First-principles data

We ran r2SCAN on germanium-doped wurtzite AlN (18.8% of the cation sites) with 6.25% compensating cation vacancies (0 GPa, one Al36Ge9N48 quasirandom supercell, spatially uniform +P to −P switching through P6_3/mmc) (remark: the same calculation in r2SCAN+rVV10 missed its lab check; real films switch at far lower fields) and found that its E_c (intrinsic, max. path slope, forward) is 30.4 MV/cm and its intrinsic coercive field for backward switching, from the steepest slope of the energy path is 30.0 MV/cm. When polar orthorhombic HfO2 (space group Pca2_1) with 6.25% of the cations replaced by La and 3.12% by Mo (zero external stress, single Hf29La2MoO64 SQS cell, concerted ferroelectric switching by O migration across the cation layers via Pbcm) is calculated with PBEsol (remark: the same calculation in r2SCAN+rVV10 missed its lab check; real films switch at far lower fields), the E_c (intrinsic, max. path slope, forward) is 17.9 MV/cm and the intrinsic coercive field for backward switching, from the steepest slope of the energy path is 18.0 MV/cm. When polar o-Hf0.5Zr0.5O2 with 6.25% of the cations replaced by Yb and 1.56% of the O sites left vacant as compensation (stress-free, one SQS (Hf15Zr15Yb2O63), homogeneous switching, polar layers become spacers and spacers become polar) is calculated with LDA (remark: the same calculation in r2SCAN+rVV10 missed its lab check; real films switch at far lower fields), the E_c (intrinsic, max. path slope, forward) is 9.5 MV/cm and the intrinsic coercive field for backward switching, from the steepest slope of the energy path is 8.9 MV/cm. When polar o-Hf0.5Zr0.5O2 with 6.25% of the cations replaced by Ga and 1.56% of the O sites left vacant as compensation (ε = -3% (biaxial), (001) film, Hf15Zr15Ga2O63 SQS supercell, uniform P reversal along the tetragonal-mediated path) is calculated with LDA (remark: the same calculation in r2SCAN+rVV10 missed its lab check; real films switch at far lower fields), the E_c (intrinsic, max. path slope, forward) is 10.7 MV/cm and the intrinsic coercive field for backward switching, from the steepest slope of the energy path is 8.3 MV/cm. When polar orthorhombic (Pca21) ZrO2 with Y on 12.5% of the cation sites and compensating vacancies on 3.12% of the O sites, with the dopants filling adjacent cation planes in turn, normal to the polar phase's b axis (zero stress, Zr28Y4O62 supercell, homogeneous polarization switching via the tetragonal phase) is calculated with PBEsol (remark: the same calculation in r2SCAN+rVV10 missed its lab check; the polar phase is strongly distorted; includes an atom's hop to another site; real films switch at far lower fields), the E_c (intrinsic, max. path slope, forward) is 4.8 MV/cm and the intrinsic coercive field for backward switching, from the steepest slope of the energy path is 5.4 MV/cm. We ran r²SCAN+rVV10 on polar o-Hf0.5Zr0.5O2 with 6.25% of the cations replaced by Al and 1.56% of the O sites left vacant as compensation (ε = 0% (biaxial), (111) film, Hf15Zr15Al2O63 SQS supercell, uniform P reversal along the tetragonal-mediated path) (remark: this method missed its lab check; the tetragonal structure is distorted; real films switch at far lower fields) and found that its E_c (intrinsic, max. path slope, forward) is 7.8 MV/cm and its intrinsic coercive field for backward switching, from the steepest slope of the energy path is 5.2 MV/cm. We ran PBEsol on polar orthorhombic (Pca21) Hf0.5Zr0.5O2 with W on 6.25% of the cation sites and compensating vacancies on 3.12% of the cation sites (stress-free, one quasi-random Zr15Hf14W2O64 cell, uniform polarization reversal with the polar and spacer layers swapping roles) (remark: the same calculation in r2SCAN+rVV10 missed its lab check; another path to the same state is lower; real films switch at far lower fields) and found that its E_c (intrinsic, max. path slope, forward) is 13.4 MV/cm and its intrinsic coercive field for backward switching, from the steepest slope of the energy path is 13.2 MV/cm. We ran r²SCAN+rVV10 on polar orthorhombic (Pca21) ZrO2 with Y on 6.25% of the cation sites and compensating vacancies on 1.56% of the O sites ((111) film at +2% biaxial strain, one quasi-random Zr30Y2O63 cell, uniform polarization reversal with the polar and spacer layers swapping roles) (remark: this method missed its lab check; real films switch at far lower fields) and found that its E_c (intrinsic, max. path slope, forward) is 4.9 MV/cm and its intrinsic coercive field for backward switching, from the steepest slope of the energy path is 2.8 MV/cm.